formula	symmetry	case	theory	remark	change in the fault energy per 1% of sites (estimated for a dilute random solution) [mJ/m²]
Ti	P6_3/mmc	La replacing Ti at the I_2 fault, (0001) plane,	r2SCAN	this method missed its lab check	-30.3
Re	P6_3/mmc	Ti replacing Re at the I_2 fault, (0001) plane,	r2SCAN	this method missed its lab check	-37.0
Ag	Fm3̄m	Be substituting for Ag at the (111) coherent twin boundary	r2SCAN (VASP)	this method missed its lab check	-0.4